First-principles data

Compound  Symmetry  Method  Result
CoRh6Ir  P4/mmm  r²SCAN  Bader partial charge averaged over Co sites 0.48 e; Bader partial charge averaged over Rh sites -0.06 e; Bader partial charge averaged over Ir sites -0.14 e
AgInSn  Ima2, #46  r²SCAN  Bader partial charge averaged over Ag sites -0.36 e; Bader partial charge averaged over In sites 0.28 e; Bader partial charge averaged over Sn sites 0.08 e
Ca3Ir2Sr4  C2/m, #12  r²SCAN  Bader partial charge averaged over Sr sites 0.92 e; Bader partial charge averaged over Ca sites 0.69 e; Bader partial charge averaged over Ir sites -2.87 e
LaPt8Y3  P3m1, #156  r²SCAN  Bader partial charge averaged over La sites 1.52 e; Bader partial charge averaged over Y sites 1.76 e; Bader partial charge averaged over Pt sites -0.85 e
Br5LiNp  C2/c, #15  r2SCAN+U  Bader partial charge averaged over Li sites 0.90 e; Bader partial charge averaged over Np sites 2.19 e; Bader partial charge averaged over Br sites -0.62 e
As4SiSnZn2  I-42m, #121  r²SCAN  Bader partial charge averaged over Zn sites 0.58 e; Bader partial charge averaged over Sn sites 0.84 e; Bader partial charge averaged over Si sites 1.24 e; Bader partial charge averaged over As sites -0.81 e
CaGaPRh2  I4mm, #107  r²SCAN  Bader partial charge averaged over Ca sites 1.42 e; Bader partial charge averaged over Rh sites -0.54 e; Bader partial charge averaged over Ga sites 0.17 e; Bader partial charge averaged over P sites -0.51 e
CeHSe  P63/mmc, #194  r²SCAN  Bader partial charge averaged over Ce sites 1.80 e; Bader partial charge averaged over H sites -0.60 e; Bader partial charge averaged over Se sites -1.20 e